crystal; case; theory; remark; E_vac − E_CBM [eV]
WS2; sheet; PBE; -; 3.87
Sb2Te3; 2D form, -3% in-plane biaxial strain; r2SCAN; -; 3.64
SnZnSSe; 2D form, -2% in-plane uniaxial strain perpendicular to the shortest lattice vector; HSE06; doubtful; 4.46
ordered In0.75Ga0.25Se; 2D form, +2% in-plane biaxial strain; revPBE+D3; doubtful; 4.07
Sn2SbPCl2; 2D form, with the lattice vectors of Sn2AsPCl2; PBEsol; doubtful; 3.94
BiOI; 2D form; LDA; -; 4.88
SnCdSe2; sheet; PBEsol; doubtful; 3.97
MgZnPI; 2D form, +1% in-plane uniaxial strain perpendicular to the shortest lattice vector; PW91; doubtful; 2.19